Crystal & Symmetry & Case & measured & Theory & Remark & Electron effective mass m* [m_0] \\
\hline
Sn3Si3N8 & C2 & +1.5% uniaxial strain along [001], other dimensions held & - & DFT-HSE06 & - & 0.28 \\
tetragonal BeCN$_2$ & I$\bar{4}$2d & +1.5% biaxial strain in the (001) plane, other dimensions held & - & DFT-r2SCAN & - & 0.89 \\
orthorhombic AlGaS$_2$Se & Cmc2$_1$ & - & - & mTASK & doubtful & 0.46 \\
CdTe & R-3m & - & CdTe (F-43m): electron mass = 0.096 m_e (298 K, density-of-states) & M06-SX & - & 0.16 \\
C7H10NO5P & P-1 & at 2 GPa & - & r2SCAN+D3(BJ) & - & 2.29 \\
rhombohedral AgTePSe & R3m & - & - & DFT-HSE06 & - & 0.07 \\
tetragonal platinum fluoride (PtF$_4$) & I4$_1$md & -0.75% uniaxial strain along [110] & - & DFT-PBEsol & doubtful: the cells may differ in a second way, such as a distortion that only some of them made, so their differences needn't come from the stated change & 4.01 \\
orthorhombic titanium tungsten oxide (TiWO$_5$) & Pmc2$_1$ & +0.75% uniaxial strain along [100] & - & vdW-DF2 & - & 0.97 \\